DFT results

tetragonal Sr2EuAsCl3 (P4/mmm, #123)
functional: r2SCAN+rVV10
electron band mass: 0.44 mₑ

C11H12ClO4P (P-1)
functional: r2SCAN+rVV10
average volume of carbon atoms by Bader partitioning: 10.0 Å3
average volume of hydrogen atoms by Bader partitioning: 6.3 Å3
average volume of phosphorus atoms by Bader partitioning: 3.8 Å3
average volume of oxygen atoms by Bader partitioning: 15.6 Å3
average volume of chlorine atoms by Bader partitioning: 29.6 Å3

Ce3Re2N6 (I4/mmm)
functional: r²SCAN
E_form: -1.15 eV/atom

monoclinic Sr2Mn2SnO8 (C2/m, #12)
functional: r2SCAN+U
band gap pressure coefficient: 26.5 meV/GPa
theoretical dE_g/d ln V: -3.30 eV
theoretical volume deformation potential of the minimum direct band gap: -3.49 eV
volume dependence of the magnetic moment, ∂ln m/∂ln V: 0.49
bulk modulus B: 124 GPa

monoclinic AgRhBr4 (C2/m, #12)
functional: r2SCAN+rVV10 shifted to the HSE06 gap
static refractive index n(0): 2.51
high-frequency dielectric constant: 6.32
n(589 nm): 3.14
optical anisotropy Δn in the long-wavelength limit: 0.124
Δn at 589 nm: 0.854
photon energy at which the direct absorption coefficient reaches 1 μm⁻¹: 1.98 eV

monoclinic Na2Ti(BO3)2 (C2/m, #12)
functional: r2SCAN shifted to the HSE06 gap
589 nm refractive index for polarization 16° off the c-axis: 1.78
refractive index for 589 nm light polarised parallel to the b-axis: 1.91
RI at 589 nm (vibration direction 12° from a): 1.98

rhombohedral Mg2RhGe (R3m, #160)
functional: r²SCAN
imaginary part of the interband dielectric function at 0.5 eV: 24
imaginary part of the interband dielectric function at 0.75 eV: 42
imaginary part of the interband dielectric function at 1 eV: 26
imaginary part of the interband dielectric function at 1.25 eV: 21
imaginary part of the interband dielectric function at 1.5 eV: 17
imaginary part of the interband dielectric function at 2 eV: 11

Y2NiGa12 (P4/nbm)
functional: r²SCAN
shortest Ga–Ga distance: 2.40 Å
shortest Ni–Ga bond length: 2.46 Å
shortest Y–Ga bond length: 3.10 Å

orthorhombic Zn7O2(AsO6)(AsO4) (Imma, #74)
functional: r2SCAN shifted to the HSE06 gap
static refractive index n(0): 1.92
high-frequency dielectric constant: 3.68
n(589 nm): 1.95
optical anisotropy Δn in the long-wavelength limit: 0.019
Δn at 589 nm: 0.018
photon energy at which the direct absorption coefficient reaches 1 μm⁻¹: 4.06 eV

tetragonal Ti5CoSb2 (I4/mcm, #140)
functional: r²SCAN
site-projected magnetic moment of Co: 0.88 Bohr magnetons

tetragonal Ba4RhO6 (I4/mmm, #139)
functional: r²SCAN
E_form: -2.37 eV/atom

hexagonal NbCoIr (P63/mmc, #194)
functional: r²SCAN
average volume of niobium atoms by Bader partitioning: 11.9 Å3
average volume of cobalt atoms by Bader partitioning: 11.6 Å3
average volume of iridium atoms by Bader partitioning: 18.3 Å3

tetragonal La2Ir3CuAs4 (P-4m2, #115)
functional: r²SCAN
σ_abs/V for a small spherical nanoparticle in water at λ = 400–700 nm: 16 μm²/μm³
σ_abs/V for a small spherical nanoparticle in water at λ = 700–1350 nm: 8.1 μm²/μm³

orthorhombic MoPt2 (Cmcm, #63)
functional: r²SCAN
σ_abs/V for a small spherical nanoparticle in water at λ = 400–700 nm: 6.7 μm²/μm³
σ_abs/V for a small spherical nanoparticle in water at λ = 700–1350 nm: 2.7 μm²/μm³

triclinic RbSb2Se4 (P-1, #2)
functional: r2SCAN+rVV10
bulk/shear modulus ratio: 1.90
longitudinal speed of sound: 2.71 km s⁻¹
sound velocity vT (shear mode): 1.51 km s⁻¹
Debye velocity: 1.68 km s⁻¹
Debye temperature TD: 161 K
κph,min: 0.33 W m⁻¹ K⁻¹

HfCrMn (Imma)
functional: r²SCAN
incompressibility: 96 GPa

rhombohedral InGaO3 (R-3, #148)
functional: r²SCAN
electron band mass: 0.22 mₑ

tetragonal Sr2Zn3Ga4Al (P-4m2, #115)
functional: r²SCAN
unscreened free-electron (Drude) plasma energy: 5.41 eV
lowest principal unscreened plasma frequency: 4.03 eV
ħω of the lowest plasmon: 12.63 eV
fraction of incident sunlight absorbed by an opaque specimen: 39 %
light transmittance τv of a 10 nm layer: 22 %
energy width ΔE of the hyperbolic window: 0.00 eV

monoclinic BeSn2F6 (C2/c, #15)
functional: r2SCAN+rVV10
5s-projected electron count per Sn site in the occupied bands: 1.7
occupied Sn 5s band center relative to the valence band maximum: -2.81 eV
5p-projected electron count per Sn site in the occupied bands: 0.9
occupied Sn 5p band center relative to the valence band maximum: -3.27 eV
2p-projected electron count per F site in the occupied bands: 5.6
occupied F 2p band center relative to the valence band maximum: -3.93 eV

tetragonal NbNi15Sn4 (P4/mmm, #123)
functional: r²SCAN
unscreened free-electron (Drude) plasma energy: 1.88 eV
lowest principal unscreened plasma frequency: 1.36 eV
ħω of the lowest plasmon: 16.42 eV
quasi-static Q_LSPR (−ε1/ε2) at 633 nm: 0.42
fraction of incident sunlight absorbed by an opaque specimen: 36 %
light transmittance τv of a 10 nm layer: 23 %

tetragonal YTiIr2Ga (I-4m2, #119)
functional: r²SCAN
PDOS(EF) of yttrium 4d orbitals per eV per atom of Y: 0.56
PDOS(EF) of titanium 3d orbitals per eV per atom of Ti: 0.88
PDOS(EF) of iridium 5d orbitals per eV per atom of Ir: 0.33
PDOS(EF) of gallium 4s orbitals per eV per atom of Ga: 0.054
PDOS(EF) of gallium 4p orbitals per eV per atom of Ga: 0.46

tetragonal LaZr2Rh2 (I4/mmm, #139)
functional: r²SCAN
main component Vzz of the EFG tensor at La: 6.34 ×10²¹ V/m²
ηQ(La): 0.00
magnitude of CQ(La): 31.6 MHz
La NQR frequency ν_NQR (highest line): 6.76 MHz
main component Vzz of the EFG tensor at Zr: 9.52 ×10²¹ V/m²
ηQ(Zr): 0.00

K2Cu2Cl7 (P-1)
functional: r2SCAN+rVV10 shifted to the HSE06 gap
theoretical excess of the optical onset over the energy gap: 0.01 eV
photon energy at which the direct absorption coefficient reaches 10 μm⁻¹: 0.86 eV
direct contribution to the absorption coefficient at 589 nm: 21 per μm
ideal solar conversion efficiency of a 0.5 micron thick PV cell without phonon-assisted absorption: 26.2 %

NaAlVF6 (P-31c)
functional: r2SCAN+U
shortest Al–F bond length: 1.81 Å
shortest V–F bond length: 2.09 Å
shortest Na–F bond length: 2.32 Å